Compound	Space group	System	Method	Remark	Result
gas-phase ion-pair dissociation e⁻ + AlFBr → AlF⁺ + Br⁻ + e⁻	-	-	CCSD(T)//ωB97X-D3(BJ)	not checked against measurements	thermodynamic energy threshold E_thr at 0 K 8.56 eV
gallium(III) nitride	-	fluorine–vacancy complex (F(N)–V(Ga)), charge 0, spin 1/2, about C1 symmetry, nucleus: Ga with 4 N at 1.93 to 1.95 Å, 1.93 Å from the atom with the most spin	HSE06	the isotropic part lacks core polarization	Fermi contact term for ⁶⁹Ga -97.8 MHz; axial hyperfine coupling constant b of ⁶⁹Ga (with A∥ = a + 2b) 3.74 MHz
SrHgSn	#186	DFT-r2SCAN optimised crystal structure	PBEsol + Boltzmann transport with a constant relaxation time	the same calculation in r2SCAN missed its lab check on Hall coefficients for a constant mean free path	ordinary RH at 295 K (H ∥ a, low-field limit, negative if electron-like) -21.5 ×10⁻¹⁰ m³/C; weak-field ordinary Hall constant at 295 K for a c-axis field (positive if hole-like) -73.1 ×10⁻¹⁰ m³/C; orientation-averaged normal Hall coefficient at 295 K (low field, negative for n-type conduction) -38.7 ×10⁻¹⁰ m³/C
product complex of the gas-phase ligand exchange AlH(CH3)2 + AlH3 → AlH2(CH3) + AlH2(CH3)	-	singlet spin state	ωB97M-V//ωB97X-D3(BJ)	not checked against measurements	H − H(separated reactants) at 298 K -140.1 kJ mol⁻¹
HF2⁻-induced splitting of Si(GeH3)3-GeH3 (SiGe model cluster) at its Si–Ge bond under aqueous conditions	-	3 additional explicit H₂O, etchant at 1 mol L⁻¹, associative reaction path	ωB97M-V/SMD//B3LYP-D4	this method missed its lab check	Gibbs free energy of association of the separated reactants into the reactant complex at 25 °C 29.3 kJ mol⁻¹; G_rel of the 1st TS (Si–F formation with 2-fold H transfer, 25 °C, separated reactants as reference) 72.3 kJ mol⁻¹; Gibbs energy change from the separated reactants to the first intermediate (adduct) at 25 °C 67.6 kJ mol⁻¹; G(TS2) − G(separated reactants) for the Si–Ge bond-breaking step at 25 °C 98.6 kJ mol⁻¹; relative Gibbs energy ΔG of INT2 (bond cleaved, incoming group bound to the central atom, 25 °C, separated reactants as zero) 90.1 kJ mol⁻¹; ΔG of the product complex vs. separated reactants (25 °C) -28.6 kJ mol⁻¹
W_Se–V_Se complex with both defects in the same Se plane of free-standing monolayer 2H-WSe2	-	-	r2SCAN+rVV10 with spin–orbit coupling	such values missed their lab check	E(1+/2+) - E_VBM -0.82 eV; E_CBM - E(1+/2+) 2.23 eV; defect level ε(+2/+1) with respect to the vacuum level -5.91 eV; E(0/1+) - E_VBM -0.01 eV; E_CBM - E(0/1+) 1.42 eV; defect level ε(+1/0) with respect to the vacuum level -5.10 eV
H-terminated Si(100)-(2×1), one H per surface dimer atom	-	reaction Hacac → C5H8O2* (in which the surface's Si-Si bond parts; Hacac = acetylacetone (enol)), supercell area of 1.18 nm²	r2SCAN+rVV10	-	product-state length of the newly formed O–Si bond 1.65 angstrom; product-state length of the newly formed C–Si bond 1.96 angstrom
rutile germanium oxide	#136	arsenic–nitrogen complex (As(Ge)–N(O)), charge 0, atom: N with 1 As at 1.78 Å and 2 Ge at 1.85 to 1.86 Å, part of the defect	HSE06 ΔSCF on r2SCAN geometries	such values missed their lab check	N 1s core-level binding energy shift relative to substitutional N on the O site in charge state -1 1.01 eV